Computed values

Within GGA-PBEsol, the (010) surface of MgAu3Zn4 (C2/m) (5.5 Å film) is found to have a surface energy of 1.23 J/m2.

Within PET-OMAD-S (machine-learned potential), a (110)-oriented surface of CaMg2Y3 (P4/mmm, no. 123) (7.9 Å film) is found to have a surface energy of 0.79 J/m2.

A (11-20)-oriented surface of BaRhCu2 (R3m, no. 160) (4.3 Å film) was studied in HSEsol+SOC (remark: doubtful: it includes the strain energy of another functional's geometry), where its surface energy equals 1.01 J/m2.

A (110)-oriented surface of TaNbCrRu (P4mm, no. 99) (8.7 Å film) was studied in r²SCAN (remark: doubtful: the cells may be in different spin or electronic states, so their differences needn't come from the stated change), where its surface energy equals 2.95 J/m2.

The (11-20) surface of RuNi (P3m1) (6.6 Å film) was studied in GGA-PBEsol, where its surface energy equals 3.06 J/m2.

Within HSE, a (0001)-oriented surface of Ti2VMo2 (R-3m, no. 166) (18.0 Å film) (remark: doubtful: it includes the strain energy of another functional's geometry) is found to have a surface energy of 2.52 J/m2.

A (010)-oriented surface of ordered Cd0.25Zn0.75S0.75Se0.25 (Cm, no. 8) (3.9 Å film) was studied in HSE, where its surface energy equals 0.30 J/m2.

A (001)-oriented surface of TaIr (Pmma, no. 51) (4.8 Å film) was studied in r2SCAN+SOC (remark: doubtful: it includes the strain energy of another functional's geometry), where its surface energy equals 2.21 J/m2.

Within r²SCAN, a (110)-oriented surface of ordered Mg0.25Zn0.75O (Cmcm, no. 63) (11.0 Å film) is found to have a surface energy of 0.92 J/m2.

Within PBEsol+D3(BJ), a (110)-oriented surface of Se (Cmcm, no. 63) (8.7 Å film) (remark: doubtful: it includes the strain energy of another functional's geometry) is found to have a surface energy of 0.62 J/m2. Experimentally, Se (P3121) has a mean surface energy of 0.291 J/m² (sessile drop).

A (100)-oriented surface of RhGa3 (P42/mnm, no. 136) (16.2 Å film) was studied in HSE (remark: doubtful: it includes the strain energy of another functional's geometry), where its surface energy equals 1.52 J/m2.

A (11-20)-oriented surface of SrAg2Zn (R-3m, no. 166) (4.5 Å film) was studied in BEEF-vdW (remark: doubtful: it includes the strain energy of another functional's geometry), where its surface energy equals 0.55 J/m2.

Within r2SCAN+rVV10, a (11-20)-oriented surface of SrNiSi2 (R3m, no. 160) (9.7 Å film) is found to have a surface energy of 1.07 J/m2.

The (11-20) surface of Pb2CdSTe2 (P-3m1) (13.0 Å film) was studied in GGA-PBEsol (remark: doubtful: the cells may differ in a second way, such as a distortion that only some of them made, so their differences needn't come from the stated change), where its surface energy equals 0.33 J/m2.

A (100)-oriented surface of La3Cu (Imm2, no. 44) (5.4 Å film) was studied in r²SCAN, where its surface energy equals 0.91 J/m2.

A (110)-oriented surface of Ti5Ru3 (P4/mmm, no. 123) (4.3 Å film) was studied in DFT-LDA (remark: doubtful: it includes the strain energy of another functional's geometry), where its surface energy equals 2.61 J/m2.

Within EAM (force field), a (100)-oriented surface of Ni2CuAl (I-4m2, no. 119) (7.1 Å film) is found to have a surface energy of 1.50 J/m2.

A (100)-oriented surface of NiCu5 (C2/m, no. 12) (11.3 Å film) was studied in DFT-LDA (remark: doubtful: it includes the strain energy of another functional's geometry), where its surface energy equals 2.57 J/m2.

A (110)-oriented surface of Nb4RhPt3 (P4/mmm, no. 123) (3.9 Å film) was studied in r²SCAN, where its surface energy equals 2.44 J/m2.

Within SevenNet-0 (machine-learned potential), a (100)-oriented surface of InAl2NP2 (Imm2, no. 44) (9.4 Å film) is found to have a surface energy of 0.69 J/m2.

Within r²SCAN, a (110)-oriented surface of Zr3Mn2Zn (P4/mmm, no. 123) (9.0 Å film) (remark: doubtful: it includes the strain energy of another functional's geometry) is found to have a surface energy of 1.48 J/m2.

Within MS-PBEl, a (001)-oriented surface of ordered CdS0.5Se0.5 (Pmmn, no. 59) (7.8 Å film) (remark: doubtful: it includes the strain energy of another functional's geometry) is found to have a surface energy of 0.35 J/m2.

The (001) surface of MgHf2O5 (Cmcm) (5.2 Å film) was studied in MACE-MPA-0 (machine-learned potential), where its surface energy equals 1.67 J/m2.

A (010)-oriented surface of ordered Ga0.4Al0.6As0.2Sb0.8 (Cm, no. 8) (8.6 Å film) was studied in HSE, where its surface energy equals 0.59 J/m2.